SiO2 [Fd-3m] by TPSS → computed band gap 5.76 eV; vs experimental value: SiO2 (phase not stated): band gap 9.0 eV (300 K)
PtNi4 [R-3m, No. 166], ε_biax = +2% in the (0001) plane by DFT (PBE) → computed band gap 0.00 eV
wurtzite zinc sulphide, +1.5% uniaxial strain parallel to [1-100] by DFT (PBE) → computed band gap 2.02 eV; vs experimental value: unstrained ZnS (2H, P63mc): band gap 3.91 eV (2 K, gap at Gamma)
Hf3N2O3 [Cmcm, No. 63] by DFT (PBEsol) → computed band gap 3.35 eV
CoNiC2 [P4/mmm, No. 123], lattice fixed to that of CoNiB2 by AM05 → computed band gap 0.00 eV
ordered Hf0.75Ti0.25O2 [Pmm2, No. 25] by HSE06+D3(BJ) → computed band gap 4.19 eV
ordered CdS0.25Se0.5Te0.25 [P3m1, No. 156], ε_biax = -2% in the (0001) plane by DFT (PBEsol) → computed band gap 0.00 eV
rock-salt silver(I) chloride [Fm-3m, No. 225] by PBE+D3(BJ) → computed band gap 0.90 eV; vs experimental value: band gap 3.29 eV (indirect)
Sc6InN7 [R-3m, No. 166], at 6 gigapascals by BLYP → computed band gap 0.31 eV
GeTeO4 [Cmmm, No. 65] by PBE0@PBE → computed band gap 2.01 eV
LaTaN2O [Fmmm, No. 69], +2% strain along [010], no Poisson relaxation by HSE06@PBE → computed band gap 1.74 eV; vs experimental value: unstrained LaTaN2O (perovskite): optical gap 2.0 eV (powder, 298 K, diffuse reflectance onset)
TiWC [P3m1, No. 156], at 2.5 gigapascals by r2SCAN meta-GGA → computed band gap 0.00 eV
TiIrO4 [I-4m2] by SCAN → computed band gap 0.00 eV
cinnabar CdTe [P3121] by GW (G0W0 from PBE) (remark: doubtful: the step to a band edge, which was taken from another method's bands, may not hold here) → computed band gap 0.69 eV; vs experimental value: CdTe (cubic, F-43m): band gap 1.45 eV
Na2CdSn [P63/mmc, No. 194] by optB86b-vdW → computed band gap 0.00 eV
ordered In0.75Al0.25N [P3m1, No. 156] by HSEsol → computed band gap 1.21 eV